With r2SCAN+rVV10, we obtain for the reaction O-H* + Ru(cymene)(chd) → O-Ru(chd)(cymene·H)* (Ru(cymene)(chd) = (1,3-cyclohexadiene)(p-cymene)ruthenium) on methylated a-SiO2 representing SiOCH, with surface densities of 2.8 nm⁻² for Si-CH3 and 1.4 nm⁻² for OH (1.45 nm² cell) (remark: one patch of a glass that a learned potential made; the slab may have a lower form) a H–C separation at the saddle point for the bond that forms of 1.38 Å, a Ru–O separation at the saddle point for the bond that forms of 2.23 Å, a dTS(O–H) of the bond cleaved in the reaction of 1.25 Å and a lower limit of the transition-state imaginary frequency of 1194 cm^-1.